Calculated properties

| Crystal | Symmetry | Functional | Result |
|---|---|---|---|
| Zr₂Ni₃Si | P6₃/mmc | r2SCAN | formation enthalpy -0.64 eV atom⁻¹ |
| Ag3Ti2F14 | P-1 | r2SCAN+U | maximum local magnetic moment 0.44 μB; saturation magnetisation μ_0M_s 0.04 T; magnitude of the spin polarization at the Fermi level 100 % |
| LuPt | Fm3̄m | r2SCAN | volume 22.1 Å³ per atom |
| RbNaHfO3 | Cmcm | r2SCANh | computed Eg^dir 3.48 eV; density 5.31 g/cm3 |